Computed values

We ran DFT (r2SCAN) on La3O3Se [R-3] and found that its energy above the convex hull is 24 meV atom⁻¹, its cohesion energy is 6.54 eV/atom and its crystallographic density D_x is 5.88 g/cm3.
We ran r²SCAN shifted to the HSE06 gap on K3Nd2HoO6 [C2/m] and found that its refractive index n (λ → ∞) is 1.83, its ion-clamped dielectric constant is 3.34, its RI at 589 nm is 1.86, its long-wavelength Δn is 0.085, its birefringence Δn at 589 nm is 0.092 and its constringence is 38.
We ran r²SCAN+U+rVV10 on Li2WCl6 [R-3] and found that its magnitude of the W spin magnetic moment with spin-orbit coupling is 1.23 μB.
We ran r²SCAN+rVV10 on La4SbP2Se [P2/m] and found that its reflectivity at 450 nm is 32 %, its reflectivity at 550 nm is 30 %, its reflectivity at 633 nm is 30 % and its reflectivity at 650 nm is 30 %.
We ran DFT (r2SCAN) on SrMgIrO6 [P312] and found that its mean Bader charge on strontium atoms is 1.70 e, its mean Bader charge on magnesium atoms is 1.76 e, its mean Bader charge on iridium atoms is 2.60 e and its mean Bader charge on oxygen atoms is -1.01 e.
When CdSb2F12 [P-1] is calculated with r²SCAN+rVV10, the volume is 13.8 Å³ per atom.
When scheelite-type sodium bismuth tungstate [I-4] is calculated with r²SCAN shifted to the HSE06 gap, the lowest photon energy with direct absorption coefficient α_dir ≥ 1 μm⁻¹ is 4.74 eV, the computed offset of the absorption onset above the band gap is 0.52 eV, the lowest photon energy with direct absorption coefficient α_dir ≥ 10 μm⁻¹ is 4.74 eV, the optical absorption coefficient for vertical transitions at a wavelength of 589 nm is 0.00 per μm and the limiting efficiency of a 0.5-micrometre-thick solar cell based on the direct absorption spectrum is 0.0 %.
We ran r²SCAN+rVV10 on BiAtCl2 [C2/m] and found that its m_h* (DOS) is 2.5 m₀, its effective density of states in the valence band at 300 K is 9.8e+19 cm⁻³ and its energy offset between the first and second valence bands is 0.00 eV.
When FrZnF4 [I4/mcm] is calculated with DFT (r2SCAN), the E_f is -2.33 eV/atom.
We ran DFT (r2SCAN) on HfZrSi [P-62m] and found that its E_f is -0.78 eV/atom.
We ran DFT (r2SCAN) on Ga2SeS2 [Cc] and found that its energy above the convex hull is 13 meV atom⁻¹, its cohesion energy is 3.59 eV/atom and its crystallographic density D_x is 4.08 g/cm3.
We ran r²SCAN shifted to the HSE06 gap on LaScS3 [Pnma] and found that its refractive index n (λ → ∞) is 2.74, its ion-clamped dielectric constant is 7.51, its RI at 589 nm is 3.03, its long-wavelength Δn is 0.060, its birefringence Δn at 589 nm is 0.071 and its lowest photon energy with direct absorption coefficient α_dir ≥ 1 μm⁻¹ is 2.44 eV.
When Bi2O2(C4O4) [C2/m] is calculated with r²SCAN+rVV10, the main component V_zz of the EFG tensor at Bi is -75.2 ×10²¹ V/m², the EFG asymmetry parameter η at the Bi site is 0.93, the Bi quadrupolar coupling constant C_Q (absolute value) is 768 MHz, the frequency of the uppermost Bi NQR line is 119 MHz, the main component V_zz of the EFG tensor at C is 4.11 ×10²¹ V/m² and the EFG asymmetry parameter η at the C site is 0.23.
When rhombohedral lead metaniobate [R3m] is calculated with DFT (r2SCAN), the shortest Nb–O bond length is 1.83 Å and the shortest Pb–O bond length is 2.29 Å.
When ScCrO4 [Fddd] is calculated with r²SCAN+U, the E_f is -2.65 eV/atom.
We ran DFT (r2SCAN) on Mg3Ir3Si8 [F-43m] and found that its shortest Ir–Si bond length is 2.41 Å, its shortest Mg–Ir bond length is 2.83 Å and its shortest Mg–Si bond length is 2.94 Å.